DFT results

non-crystalline Si$_3$N$_4$ with 4.3 surface NH$_2$ and 4.3 surface NH per square nanometer, reaction N-H* + Hf(OtBu)4 → N-Hf(OtBu)3* + tBuOH (Hf(OtBu)4 = tetrakis(tert-butoxo)hafnium) at a full inhibitor layer of acetylacetone (enol) (bound by Hacac + NH2* → C5H7O2* + NH3; 3.4 per nm²), less one molecule per cell,, 10 Pa gas pressure, 1.16 nm² cell | transition-state theory on ωB97M-V//r2SCAN+rVV10 (remark: not checked against measurements; a higher saddle may lie on the way; crowded by its periodic images; its edge-sharing tetrahedra may be unusually reactive; one patch of a glass that a learned potential made; the slab has a lower form; with estimated vibrations) | Arrhenius activation energy of the reaction from the adsorbed state (250 °C): 3.84 eV | log10 of the rate constant of the reaction from the adsorbed state in s⁻¹ (250 °C): -23.9
amorphous InGaZnO$_4$ with 6.9 OH/nm², reaction O-H* + Ru(EtCp)2 → O-Ru(EtCp)* + EtCpH (Ru(EtCp)2 = bis(ethylcyclopentadienyl)ruthenium) at a full inhibitor layer of butanethiol (bound by BuSH + OH* → C4H9S* + H2O; 5.2 per nm²), less one molecule per cell,, 10 Pa gas pressure, 1.16 nm² cell | transition-state theory on rev-vdW-DF2//r2SCAN+rVV10 (remark: not checked against measurements; a higher saddle may lie on the way; a lower path may exist; a spectator ligand has slipped on or left its metal; one patch of a glass that a learned potential made; the reference layer relaxed to a lower form; the slab has a lower form; with estimated vibrations) | Arrhenius activation energy of the reaction from the adsorbed state (250 °C): 4.09 eV | log10 of the rate constant of the reaction from the adsorbed state in s⁻¹ (250 °C): -26.7 | log10 of the reverse rate constant in s⁻¹ (250 °C): 11.6 | log10 of the reaction probability per collision (250 °C): -39.9
Si(100)-(2×1):H with one H per dimer atom, reaction pyridine → C5H5N* (in which the surface's Si-Si bond parts), 10 Pa gas pressure, 1.18 nm² cell | transition-state theory on r2SCAN+rVV10 (remark: this method missed its lab check on sticking probabilities) | Arrhenius activation energy of the reaction from the adsorbed state (250 °C): 0.91 eV | log10 of the prefactor of the reaction from the adsorbed state in s⁻¹ (250 °C): 11.5 | log10 of the rate constant of the reaction from the adsorbed state in s⁻¹ (250 °C): 2.8 | log10 of the reverse rate constant in s⁻¹ (250 °C): 6.3 | log10 of the forward rate per site in s⁻¹, ignoring the reverse reaction (250 °C): -6.7
amorphous SiO2 with 4.1 OH per nm², reaction O-H* + HfCpCl3 → O-Hf(C5H5)Cl2* + HCl (HfCpCl3 = trichloro(cyclopentadienyl)hafnium), 1.45 nm² cell, gas at 10 Pa | transition-state theory on ωB97M-V//r2SCAN+rVV10 (remark: r2SCAN+rVV10 missed its lab check on sticking probabilities; a lower path may exist; one patch of a glass that a learned potential made; the slab has a lower form) | Arrhenius activation energy of the reaction from the adsorbed state (250 °C): 0.80 eV | log10 of the rate constant of the reaction from the adsorbed state in s⁻¹ (250 °C): 5.0 | log10 of the reverse rate constant in s⁻¹ (250 °C): 7.0 | log10 of the reaction probability per collision (250 °C): -2.8
amorphous Al2O3 with 7.2 OH per nm², reaction Ru(dmbd)(CO)3 → Ru(dmbd)(CO)2* + CO (Ru(dmbd)(CO)3 = tricarbonyl(2,3-dimethylbutadiene)ruthenium), 1.11 nm² cell, gas at 10 Pa | transition-state theory on r2SCAN+rVV10 (remark: this method missed its lab check on sticking probabilities; one patch of a glass that a learned potential made; the slab has a lower form) | Arrhenius activation energy of the reaction from the adsorbed state (250 °C): 1.53 eV | log10 of the prefactor of the reaction from the adsorbed state in s⁻¹ (250 °C): 12.7 | log10 of the rate constant of the reaction from the adsorbed state in s⁻¹ (250 °C): -2.1 | log10 of the reverse rate constant in s⁻¹ (250 °C): 7.2 | log10 of the reaction probability per collision (250 °C): -11.9
amorphous HfO2 with 6.7 OH per nm², reaction OH* + pyrrole → NC4H4* + H2O, 1.19 nm² cell, gas at 10 Pa | transition-state theory on r2SCAN+rVV10 (remark: this method missed its lab check on sticking probabilities; an approximate top, which may be no true saddle; one patch of a glass that a learned potential made) | Arrhenius activation energy of the reaction from the adsorbed state (250 °C): 0.49 eV | log10 of the prefactor of the reaction from the adsorbed state in s⁻¹ (250 °C): 11.6 | log10 of the rate constant of the reaction from the adsorbed state in s⁻¹ (250 °C): 6.8 | log10 of the reverse rate constant in s⁻¹ (250 °C): 10.8 | log10 of the reaction probability per collision (250 °C): -6.4
bare Ru(0001), reaction Hf(MeCp)2Me(OMe) → C14H19HfO* + H* (by C-H scission; Hf(MeCp)2Me(OMe) = methoxo(methyl)bis(methylcyclopentadienyl)hafnium) at a full inhibitor layer of pyridine (bound by pyridine → pyridine*; 2.5 per nm²), less one molecule per cell,, 1.57 nm² cell, gas at 10 Pa | transition-state theory on optB88-vdW//r2SCAN+rVV10 (remark: not checked against measurements; an unconfirmed saddle; with estimated vibrations) | Arrhenius activation energy of the reaction from the adsorbed state (250 °C): 0.26 eV | log10 of the rate constant of the reaction from the adsorbed state in s⁻¹ (250 °C): 10.6 | log10 of the reverse rate constant in s⁻¹ (250 °C): 5.4 | log10 of the reaction probability per collision (250 °C): 0.0
Mo(110) (clean surface), reaction C6H6N* + H2O → aniline + OH* at a full inhibitor layer of aniline (bound by aniline → C6H6N* + ½ H2; 2.6 per nm²), 10 Pa gas pressure, 1.54 nm² cell | transition-state theory on r2SCAN+rVV10 (remark: this method missed its lab check on layers' densities and losses) | Arrhenius activation energy of the reaction from the adsorbed state (250 °C): 1.15 eV | log10 of the prefactor of the reaction from the adsorbed state in s⁻¹ (250 °C): 9.8 | log10 of the rate constant of the reaction from the adsorbed state in s⁻¹ (250 °C): -1.3 | log10 of the reverse rate constant in s⁻¹ (250 °C): 9.0 | Arrhenius activation energy of desorption of the gaseous product (250 °C): 1.64 eV | log10 of the prefactor of desorption of the gaseous product in s⁻¹ (250 °C): 20.6
TiN(111) covered by a complete O layer continuing the N sublattice, with H on one third of the O atoms, reaction Mo(cht)(CO)3 → Mo(cht)(CO)2* + CO (Mo(cht)(CO)3 = tricarbonyl(cycloheptatriene)molybdenum), 10 Pa gas pressure, 0.93 nm² cell | transition-state theory on r2SCAN+rVV10 (remark: this method missed its lab check on sticking probabilities; a higher saddle may lie on the way) | Arrhenius activation energy of the reaction from the adsorbed state (250 °C): 1.60 eV | log10 of the prefactor of the reaction from the adsorbed state in s⁻¹ (250 °C): 12.7 | log10 of the rate constant of the reaction from the adsorbed state in s⁻¹ (250 °C): -2.7 | log10 of the reverse rate constant in s⁻¹ (250 °C): 8.2 | log10 of the reaction probability per collision (250 °C): -12.5
W(110) (clean surface), reaction Si(nPr)(OMe)3 → C6H15O3Si* + H* (by C-H scission; Si(nPr)(OMe)3 = trimethoxy(propyl)silane), 10 Pa gas pressure, 1.13 nm² cell | transition-state theory on rev-vdW-DF2//r2SCAN+rVV10 (remark: this method missed its lab check on sticking probabilities; the adsorbed molecule has a nearly broken bond; with estimated vibrations) | Arrhenius activation energy of the reaction from the adsorbed state (250 °C): 0.43 eV | log10 of the rate constant of the reaction from the adsorbed state in s⁻¹ (250 °C): 9.4
Cu(111) (clean surface), reaction PhCOOH → C7H5O2* + H* (by O-H scission; PhCOOH = benzoic acid), 10 Pa gas pressure, 0.88 nm² cell | transition-state theory on optB88-vdW//r2SCAN+rVV10 (remark: r2SCAN+rVV10 missed its lab check on sticking probabilities) | Arrhenius activation energy of the reaction from the adsorbed state (250 °C): 0.65 eV | log10 of the rate constant of the reaction from the adsorbed state in s⁻¹ (250 °C): 6.4 | log10 of the reverse rate constant in s⁻¹ (250 °C): 5.2 | log10 of the reaction probability per collision (250 °C): -3.5
amorphous TiO$_2$ with 4.1 OH/nm², reaction O-H* + MoO2Cl2 → O-MoO2Cl* + HCl at a full inhibitor layer of butanethiol (bound by BuSH + OH* → C4H9S* + H2O; 2.7 per nm²), 10 Pa gas pressure, 1.46 nm² cell | transition-state theory on rev-vdW-DF2//r2SCAN+rVV10 (remark: not checked against measurements; an unconfirmed saddle; one patch of a glass that a learned potential made; with estimated vibrations) | Arrhenius activation energy of the reaction from the adsorbed state (400 °C): 0.67 eV | log10 of the rate constant of the reaction from the adsorbed state in s⁻¹ (400 °C): 8.2 | log10 of the reverse rate constant in s⁻¹ (400 °C): 12.7 | log10 of the reaction probability per collision (400 °C): -1.4
hydroxylated m-ZrO$_2$($\bar{1}$11) with 4.5 × 10¹⁴ bridging OH/cm², reaction O-H* + Ru(tmm)(CO)3 → O-Ru(CO)3(tmm·H)* (Ru(tmm)(CO)3 = tricarbonyl(trimethylenemethane)ruthenium) at a full inhibitor layer of (dimethylamino)trimethylsilane (bound by SiMe3(NMe2) + H* → SiC3H9* + C2H7N; 3.0 per nm²), less one molecule per cell,, 10 Pa gas pressure, 1.33 nm² cell | transition-state theory on rev-vdW-DF2//r2SCAN+rVV10 (remark: not checked against measurements; with estimated vibrations) | Arrhenius activation energy of the reaction from the adsorbed state (250 °C): 1.42 eV | log10 of the rate constant of the reaction from the adsorbed state in s⁻¹ (250 °C): -0.6 | log10 of the reverse rate constant in s⁻¹ (250 °C): 8.5 | log10 of the forward rate per site in s⁻¹, ignoring the reverse reaction (250 °C): -7.6
bare tetragonal W2N(001), of the β-Mo2N type, reaction aniline → C6H6N* + H* (by C-H scission, on the surface's metal atoms), 10 Pa gas pressure, 1.46 nm² cell | transition-state theory on optB88-vdW//r2SCAN+rVV10 (remark: r2SCAN+rVV10 missed its lab check on sticking probabilities; its electronic state is in doubt; the slab has a lower form) | Arrhenius activation energy of the reaction from the adsorbed state (250 °C): 0.56 eV | log10 of the rate constant of the reaction from the adsorbed state in s⁻¹ (250 °C): 7.0 | log10 of the reverse rate constant in s⁻¹ (250 °C): 5.0 | log10 of the reaction probability per collision (250 °C): 0.0
clean C54-TiSi$_2$(001) surface, reaction [C5H7O2]* + Ru(tmm)(CO)3 → [C5H7O2]Ru(tmm)(CO)2* + CO (Ru(tmm)(CO)3 = tricarbonyl(trimethylenemethane)ruthenium) at a full inhibitor layer of acetylacetone (enol) (bound by Hacac → C5H7O2* + H*; 2.6 per nm²), 10 Pa gas pressure, 1.57 nm² cell | transition-state theory on r2SCAN+rVV10 (remark: not checked against measurements; a higher saddle may lie on the way; from a constrained structure, not a true saddle; the slab has a lower form; with estimated vibrations) | Arrhenius activation energy of the reaction from the adsorbed state (250 °C): 2.70 eV | log10 of the prefactor of the reaction from the adsorbed state in s⁻¹ (250 °C): 11.4 | log10 of the rate constant of the reaction from the adsorbed state in s⁻¹ (250 °C): -14.6 | log10 of the reaction probability per collision (250 °C): -27.4
OH-terminated a-MoO$_3$ (4.1 OH/nm²) as a model for molybdenum native oxide, reaction RuO4 → RuO4 (which only trades O with the surface, and is left with no bond to it), 10 Pa gas pressure, 1.46 nm² cell | transition-state theory on HSE06-D3(BJ)//r2SCAN+rVV10 (remark: r2SCAN+rVV10 missed its lab check on sticking probabilities; an upper limit; from a constrained structure, not a true saddle; one patch of a glass that a learned potential made; with estimated vibrations) | Arrhenius activation energy of the reaction from the adsorbed state (250 °C): 1.44 eV | log10 of the rate constant of the reaction from the adsorbed state in s⁻¹ (250 °C): -0.7 | log10 of the forward rate per site in s⁻¹, ignoring the reverse reaction (250 °C): -9.1